DFT results

| Crystal | Symmetry | System | lab value | Method | Result |
|---|---|---|---|---|---|
| corundum-type indium sesquioxide | - | - | formation enthalpy = -925.92 kJ/mol (α, 298 K) | r2SCAN+rVV10 | ΔEf -1.89 eV/atom |
| Ca2FePdO6 | P21/c | - | - | r2SCAN meta-GGA | stabilization energy of the best altermagnetic state over the best non-altermagnetic state -4.8 meV per magnetic atom |
| cubic Cs2Pb2O3 (3 1 0) | I213 | - | - | r2SCAN+rVV10 | γ_surf 0.44 J m⁻² |
| Ba3Sb2O | Pbam | (110) surface | - | r2SCAN meta-GGA | γ_surf 0.57 J m⁻² |
| Cu2ZnSiSeS3 | Cm | - | - | r2SCAN meta-GGA | crystal density 4.41 g/cm3; energy above the lowest-energy combination of other phases 10 meV per atom; cohesive energy 3.79 eV/atom |
| hexagonal TiPo | P63/mmc | - | - | r2SCAN meta-GGA | ΔEf -0.39 eV/atom |
| CaZn(CO3)2 | R-3 | - | - | r2SCAN+rVV10 | shear elastic modulus 43 GPa; Young's modulus 114 GPa |
| monoclinic Ba8Bi4O17 (0 1 0) | Cm | - | - | r2SCAN meta-GGA | γ_surf 0.68 J m⁻² |